Simulation summary

HSE06 on r²SCAN geometries predicts that an O atom (neighbours Ga at 1.87 Å (which has 3 O), Ga at 1.89 Å (4 O), In at 2.06 Å (6 O); 2.97 Å from the defect) at an O vacancy (charge +1; the missing O was bonded to 3 In and 1 Ga; nearest metals Ga at 1.8 Å, In at 2.3 Å, In at 2.5 Å, In at 2.7 Å and Ga at 3.3 Å) in a-InGaZnO4 (low density, 5.53 g/cc) (remark: not checked against measurements; a learned potential made the glass; this form is never the stable one in HSE06) has an oxygen-17 isotropic hyperfine coupling (HFC) of -32.0 MHz, a smallest-magnitude ¹⁷O A-tensor principal component of -21.9 MHz, an intermediate-magnitude principal value of the ¹⁷O hyperfine tensor of -22.4 MHz and a ¹⁷O hyperfine coupling Azz (largest-magnitude principal value) of -51.9 MHz.
PBEsol on HSE06 geometries gives a native C interstitial neighboring N in an interstitial position (C_i–N_i) in 4H-SiC (4H polytype, charge 0, spin 1/2, about C1 symmetry, nucleus: C with 4 Si at 1.82 to 1.91 Å, 2.83 Å from the atom with the most spin) (remark: this charge is never the stable one) an isotropic HFCC for ¹³C of 36.3 MHz, a ¹³C anisotropic hyperfine parameter b (A∥ = a + 2b) of 3.79 MHz and a spin-up minus spin-down electron count in the atom's Voronoi cell of 0.039 electrons.
r2SCAN gives a Zn atom (bonded to 4 O; 3.93 Å from the defect) at interstitial H (charge +1; as a hydroxyl; nearest metals In at 2.5 Å, Zn at 2.7 Å, In at 2.8 Å, Ga at 2.9 Å and In at 3.1 Å) in non-crystalline In–Ga–Zn oxide with [In]:[Ga]:[Zn] = 2:1:2 (remark: such values missed their lab check; a learned potential made the glass) a ⁶⁷Zn quadrupole coupling constant (C_Q) of 28.1 MHz and an EFG asymmetry parameter η of 0.27.
r2SCAN predicts that an In atom (bonded to 6 O; 3.83 Å from the defect) at interstitial H (charge -1; as H on metal; nearest metals Ga at 1.8 Å, In at 1.8 Å, In at 2.9 Å, Ga at 3.0 Å and Ga at 3.3 Å) in a-In-Ga-O (cation ratio In:Ga = 2:1) (remark: such values missed their lab check, which had only other elements; a learned potential made the glass; usually not the lowest form at this charge) has a ¹¹⁵In nuclear quadrupole coupling constant (C_Q) of 103 MHz and an EFG asymmetry parameter η of 0.15.